Computed values

1. a-HfO2 with a surface OH coverage of 6.7 per nm², reaction [C6H6N]* + Hf(OiPr)4 → OiPr* + [C6H6N]Hf(OiPr)3 (Hf(OiPr)4 = tetraisopropoxohafnium) at a full inhibitor layer of aniline (bound by aniline + OH* → C6H6N* + H2O; 4.2 per nm²), at a gas pressure of 10 Pa, in a 1.19 nm² simulation cell: transition-state theory on r2SCAN+rVV10 (remark: not checked against measurements; crowded by its periodic images; from a constrained structure, not a true saddle; one patch of a glass that a learned potential made; the separated products may be too high; with estimated vibrations) log10 of the net rate per site in s⁻¹ at 150 °C, ignoring competing reactions -12.3, log10 of the net rate per site in s⁻¹ at 250 °C, ignoring competing reactions -10.9, log10 of the net rate per site in s⁻¹ at 350 °C, ignoring competing reactions -10.0
2. bare W(110) slab, reaction [C2H6N]* + WF6 → F* + [C2H6N]WF5 at a full inhibitor layer of bis(dimethylamino)dimethylsilane (bound by SiMe2(NMe2)2 → SiC4H12N* + C2H6N*; 1.3 per nm²), at a gas pressure of 10 Pa, in a 1.48 nm² simulation cell: transition-state theory on r2SCAN+rVV10 (remark: not checked against measurements; a lower path may exist; an unconfirmed saddle; other bonds change too; with estimated vibrations) log10 of the net rate per site in s⁻¹ at 250 °C, ignoring competing reactions 2.5, log10 of the net rate per site in s⁻¹ at 400 °C, ignoring competing reactions 3.2, log10 of the net rate per site in s⁻¹ at 550 °C, ignoring competing reactions 3.5
3. bare Cu(111), reaction Ru(EtCp)2 → Ru(EtCp)* + EtCp* (Ru(EtCp)2 = bis(ethylcyclopentadienyl)ruthenium) at a full inhibitor layer of butylsilane (bound by SiH3(nBu) → SiC4H11* + ½ H2; 6.1 per nm²), 1.48 nm² cell, gas at 10 Pa: transition-state theory on optB88-vdW//r2SCAN+rVV10 (remark: not checked against measurements; a surface atom is drawn up, over an unknown barrier; from a constrained structure, not a true saddle; its electronic state is in doubt; the final products' energy is unknown; with estimated vibrations) log10 of the net rate per site in s⁻¹ at 150 °C, ignoring competing reactions -51.7, log10 of the net rate per site in s⁻¹ at 250 °C, ignoring competing reactions -41.9, log10 of the net rate per site in s⁻¹ at 350 °C, ignoring competing reactions -35.3
4. a-SiO2 with a surface OH coverage of 4.1 per nm², reaction Mo(PhEt)2 → Mo(PhEt)* + PhEt (Mo(PhEt)2 = bis(ethylbenzene)molybdenum), at a gas pressure of 10 Pa, in a 1.45 nm² simulation cell: transition-state theory on r2SCAN+rVV10 (remark: this method missed its lab check on sticking probabilities; a lower path may exist; from a constrained structure, not a true saddle; one patch of a glass that a learned potential made; the slab has a lower form; with estimated vibrations) log10 of the net rate per site in s⁻¹ at 150 °C, ignoring competing reactions -16.2
5. hydroxylated rutile SnO2(110), with 4.7 terminal OH and 4.7 bridging OH per nm², reaction O-H* + MoO2Cl2 → O-MoO2Cl* + HCl, 1.29 nm² cell, gas at 10 Pa: transition-state theory on rev-vdW-DF2//r2SCAN+rVV10 (remark: this method missed its lab check on sticking probabilities; sensitive to the slab's thickness) log10 of the net rate per site in s⁻¹ at 150 °C, ignoring competing reactions -0.1, log10 of the net rate per site in s⁻¹ at 250 °C, ignoring competing reactions -0.2, log10 of the net rate per site in s⁻¹ at 350 °C, ignoring competing reactions -0.2, log10 of the net rate per site in s⁻¹ at 450 °C, ignoring competing reactions -0.2
6. TiN (100), bare, reaction ZrCp(NMe2)3 → Zr(C5H5)(NMe2)2* + NMe2* (ZrCp(NMe2)3 = (cyclopentadienyl)tris(dimethylamido)zirconium) at a full inhibitor layer of butanethiol (bound by BuSH → C4H9S* + ½ H2; 5.6 per nm²), at a gas pressure of 10 Pa, in a 1.78 nm² simulation cell: transition-state theory on rev-vdW-DF2//r2SCAN+rVV10 (remark: not checked against measurements; a surface atom is drawn up, over an unknown barrier; from a constrained structure, not a true saddle; its electronic state is in doubt; the final products' energy is unknown; the inhibitors move aside, over an unknown barrier; the reference layer relaxed to a lower form; with estimated vibrations) log10 of the net rate per site in s⁻¹ at 150 °C, ignoring competing reactions -79.2, log10 of the net rate per site in s⁻¹ at 250 °C, ignoring competing reactions -65.4, log10 of the net rate per site in s⁻¹ at 350 °C, ignoring competing reactions -56.0
7. bare Mo(110) slab, reaction MoO2Cl2 → MoOCl2* + O* at a full inhibitor layer of 1-octanethiol (bound by OctSH → C8H17S* + ½ H2; 5.9 per nm²), less one molecule per cell,, at a gas pressure of 10 Pa, in a 1.54 nm² simulation cell: transition-state theory on r2SCAN+rVV10 (remark: not checked against measurements; from a constrained structure, not a true saddle; the inhibitors move aside, over an unknown barrier; the reference layer relaxed to a lower form; the top may be a constrained point on the way into the layer; with estimated vibrations) log10 of the net rate per site in s⁻¹ at 250 °C, ignoring competing reactions -0.8, log10 of the net rate per site in s⁻¹ at 400 °C, ignoring competing reactions -0.7, log10 of the net rate per site in s⁻¹ at 550 °C, ignoring competing reactions -0.6
8. bare Ru(0001) slab, reaction Ru(tmm)(CO)3 → C7H5O3Ru* + H* (by C-H scission; Ru(tmm)(CO)3 = tricarbonyl(trimethylenemethane)ruthenium) at a full inhibitor layer of butylsilane (bound by SiH3(nBu) → SiC4H10* + H2; 6.3 per nm²), at a gas pressure of 10 Pa, in a 1.57 nm² simulation cell: transition-state theory on optB88-vdW//r2SCAN+rVV10 (remark: not checked against measurements; a surface atom is drawn up, over an unknown barrier; from a constrained structure, not a true saddle; the final products' energy is unknown; the reference layer relaxed to a lower form; with estimated vibrations) log10 of the net rate per site in s⁻¹ at 150 °C, ignoring competing reactions -94.1, log10 of the net rate per site in s⁻¹ at 250 °C, ignoring competing reactions -76.3, log10 of the net rate per site in s⁻¹ at 350 °C, ignoring competing reactions -64.2
9. Si0.5Ge0.5(100)(2×1) at 1 ML H coverage (one H on each dimer atom), reaction MoO2Cl2 → MoO2Cl* + Cl* (opening one of the surface's Si-Ge bonds), at a gas pressure of 10 Pa, in a 1.22 nm² simulation cell: transition-state theory on HSE06-D3(BJ)//r2SCAN+rVV10 (remark: r2SCAN+rVV10 missed its lab check on sticking probabilities; one random arrangement of the alloy; the product can fall back, so it assumes a further step that takes 1 s; with estimated vibrations) log10 of the net rate per site in s⁻¹ at 150 °C, ignoring competing reactions -12.4, log10 of the net rate per site in s⁻¹ at 250 °C, ignoring competing reactions -10.3, log10 of the net rate per site in s⁻¹ at 350 °C, ignoring competing reactions -10.5, log10 of the net rate per site in s⁻¹ at 450 °C, ignoring competing reactions -10.9
10. Si(100)-2×1 fully covered by H–Si–Si–NH2 dimers with the same orientation along the row, reaction Si-H* + MoCl5 → Si-Cl* + MoHCl4, at a gas pressure of 10 Pa, in a 1.18 nm² simulation cell: transition-state theory on HSE06-D3(BJ)//r2SCAN+rVV10 (remark: r2SCAN+rVV10 missed its lab check on sticking probabilities; includes a rearrangement of the surface; its electronic state is in doubt; the adsorbed molecule has a nearly broken bond; with estimated vibrations) log10 of the net rate per site in s⁻¹ at 150 °C, ignoring competing reactions -14.6, log10 of the net rate per site in s⁻¹ at 250 °C, ignoring competing reactions -9.6, log10 of the net rate per site in s⁻¹ at 350 °C, ignoring competing reactions -6.2, log10 of the net rate per site in s⁻¹ at 450 °C, ignoring competing reactions -3.7
11. wz-CoO(0001) with 5.7 bridging OH nm⁻², as a model of the native oxide on cobalt, reaction Ru(tmm)(CO)3 → Ru(tmm)(CO)2* + CO (Ru(tmm)(CO)3 = tricarbonyl(trimethylenemethane)ruthenium) at a full inhibitor layer of 3-hexyne (bound by hexyne + H* → C6H11*; 2.8 per nm²), at a gas pressure of 10 Pa, in a 1.40 nm² simulation cell: transition-state theory on r2SCAN+rVV10 (remark: not checked against measurements; from a constrained structure, not a true saddle; the final products' energy is unknown; with estimated vibrations) log10 of the net rate per site in s⁻¹ at 150 °C, ignoring competing reactions -47.9, log10 of the net rate per site in s⁻¹ at 250 °C, ignoring competing reactions -38.9, log10 of the net rate per site in s⁻¹ at 350 °C, ignoring competing reactions -32.7
12. amorphous Si3N4 with 4.3×10¹⁴ cm⁻² NH2 and 4.3×10¹⁴ cm⁻² NH, reaction N-H* + MoCl5 → N-MoCl4* + HCl at a full inhibitor layer of butyltrihydroxysilane (bound by Si(nBu)(OH)3 + NH2* → SiC4H11O3* + NH3; 3.4 per nm²), at a gas pressure of 10 Pa, in a 1.16 nm² simulation cell: transition-state theory on HSE06-D3(BJ)//r2SCAN+rVV10 (remark: not checked against measurements; a higher saddle may lie on the way; from a constrained structure, not a true saddle; its edge-sharing tetrahedra may be unusually reactive; its electronic state is in doubt; one patch of a glass that a learned potential made; the separated products may be too high; the slab has a lower form; with estimated vibrations) log10 of the net rate per site in s⁻¹ at 250 °C, ignoring competing reactions -22.9, log10 of the net rate per site in s⁻¹ at 400 °C, ignoring competing reactions -18.2, log10 of the net rate per site in s⁻¹ at 550 °C, ignoring competing reactions -15.3
13. disordered RuO2 layer on Ru(0001), with 3.8 OH per nm² (a model of ruthenium's native oxide), reaction C4H9S* → C4H9* + S* at a full inhibitor layer of butanethiol (bound by BuSH + OH* → C4H9S* + H2O; 3.8 per nm²), 1.57 nm² cell: transition-state theory on optB88-vdW//r2SCAN+rVV10 (remark: r2SCAN+rVV10 missed its lab check on layers' densities and losses; a structure isn't fully relaxed; its electronic state is in doubt; one patch of a glass that a learned potential made; the loss may only thin the layer; the product can fall back, so it assumes a further step that takes 1 s; the products may lie far above their lowest places; with estimated vibrations) log10 of the net rate per site in s⁻¹ at 150 °C, ignoring competing reactions -13.1, log10 of the net rate per site in s⁻¹ at 250 °C, ignoring competing reactions -10.6, log10 of the net rate per site in s⁻¹ at 350 °C, ignoring competing reactions -8.9, log10 of the net rate per site in s⁻¹ at 450 °C, ignoring competing reactions -7.7
14. hydroxylated (0001) surface of wurtzite ZnO with 5.6 bridging OH groups per nm², reaction O-[C3H9Si]* + HfCl4 → O-HfCl3* + [C3H9Si]Cl at a full inhibitor layer of (dimethylamino)trimethylsilane (bound by SiMe3(NMe2) + H* → SiC3H9* + C2H7N; 2.8 per nm²), at a gas pressure of 10 Pa, in a 1.44 nm² simulation cell: transition-state theory on r2SCAN+rVV10 (remark: not checked against measurements; from a constrained structure, not a true saddle; the polar slab has an unscreened field; the top may be a constrained point on the way into the layer; with estimated vibrations) log10 of the net rate per site in s⁻¹ at 150 °C, ignoring competing reactions -3.2, log10 of the net rate per site in s⁻¹ at 250 °C, ignoring competing reactions -2.7, log10 of the net rate per site in s⁻¹ at 350 °C, ignoring competing reactions -2.3
15. hydroxylated ZrO2(-111) in the monoclinic phase, with 4.5 bridging OH/nm², reaction Ru(acac)2(CO)2 → RuC12H14O6* (in which its C bonds to the surface's O; Ru(acac)2(CO)2 = bis(acetylacetonato)dicarbonylruthenium), at a gas pressure of 10 Pa, in a 1.33 nm² simulation cell: transition-state theory on HSE06-D3(BJ)//r2SCAN+rVV10 (remark: r2SCAN+rVV10 missed its lab check on sticking probabilities; crowded by its periodic images; includes a rearrangement of the surface; the adsorbed molecule has a nearly broken bond; the saddle may be that of another motion; with estimated vibrations) log10 of the net rate per site in s⁻¹ at 150 °C, ignoring competing reactions -17.7, log10 of the net rate per site in s⁻¹ at 250 °C, ignoring competing reactions -11.7, log10 of the net rate per site in s⁻¹ at 350 °C, ignoring competing reactions -7.6, log10 of the net rate per site in s⁻¹ at 450 °C, ignoring competing reactions -6.4
16. a-Al2O3 with a surface OH coverage of 7.2 per nm², reaction O-H* + InCp → O-In* + CpH (InCp = (cyclopentadienyl)indium) at a full inhibitor layer of (dimethylamino)trimethylsilane (bound by SiMe3(NMe2) + H* → SiC3H9* + C2H7N; 2.7 per nm²), less one molecule per cell,, at a gas pressure of 10 Pa, in a 1.11 nm² simulation cell: transition-state theory on optB88-vdW//r2SCAN+rVV10 (remark: not checked against measurements; one patch of a glass that a learned potential made; the slab has a lower form; with estimated vibrations) log10 of the net rate per site in s⁻¹ at 150 °C, ignoring competing reactions 4.0, log10 of the net rate per site in s⁻¹ at 250 °C, ignoring competing reactions 3.5, log10 of the net rate per site in s⁻¹ at 350 °C, ignoring competing reactions 3.1